First-principles data

gallium nitride, point defect As_Ga, charge +1, spin 1/2, about C3v symmetry, nucleus: Ga with 4 N at 1.93 to 2.01 Å, 3.86 Å from the atom with the most spin, mean of 6 alike by hybrid DFT (HSE06) (remark: this charge is never the stable one; the isotropic part lacks core polarization) -> Fermi contact term for ⁶⁹Ga -11.1 MHz, ⁶⁹Ga anisotropic hyperfine parameter b (A∥ = a + 2b) 0.39 MHz